Calculated properties

r²SCAN gives a 2D form of MoW$_{3}$S$_{4}$Te$_{4}$ (remark: doubtful: the cell and its end members may not have kept one structure) an energy of mixing from WSTe and MoSTe as such sheets of -2.269 meV/atom.